Computed values

diffusion of P along the (20-21)[1-210] symmetric tilt GB in hcp Ru was studied in r²SCAN (remark: this method missed its lab check), where its activation energy including any defect formation (along [1-210]) equals 2.60 eV, its activation energy including any defect formation (along [10-1-4]) equals 4.16 eV, its activation energy in the easiest direction minus the bulk's equals -1.02 eV and its activation energy in the easiest direction minus the bulk's, plus the segregation energy equals -2.38 eV.